| Formula | System | Theory | Remark | Activation barrier (from the adsorbed state) [eV] | Transition-state energy (relative to the separated reactants) [eV] | Reverse barrier (from the adsorbed products) [eV] | Overall barrier (largest rise from any state to a later one, desorption included) [eV] |
|---|---|---|---|---|---|---|---|
| β-Si3N4(0001) with 6.0 NH2 and 6.0 NH per nm² | reaction N-H* + Hf(NMe2)4 → N-Hf(NMe2)3* + HNMe2 (first ligand exchange), 1.50 nm² cell | rev-vdW-DF2//r2SCAN+rVV10 | r2SCAN+rVV10 missed its lab check on barriers | 0.80 | 0.04 | 0.52 | 0.80 |